Simulation summary

Within PBEsol, monoclinic TeSe3O8 (#6) (remark: doubtful: it includes the strain energy of another functional's geometry) is found to have an energy of formation of -0.74 eV per atom.
Within MACE-MPA-0 (machine-learned potential), tetragonal ordered Ga0.2Al0.8P (#119) (remark: without LO-TO splitting) is found to have a top optical phonon of 456 cm⁻¹.
Within PET-MAD-S 1.6 (machine-learned potential), HfNbGe2 (R-3m) is found to have a shear modulus (Hill average) of 54.64 GPa, a Young's modulus (Hill average) of 145.0 GPa, an elastic constant C11 of 211.8 GPa, an elastic constant C12 of 76.78 GPa, an elastic constant C13 of 126.2 GPa and an elastic constant C33 of 170.8 GPa.
Within WC, hexagonal Ti2WC2Si (#186) is found to have a density of states within about 0.4 eV of the Fermi level of 0.364 states/eV per atom.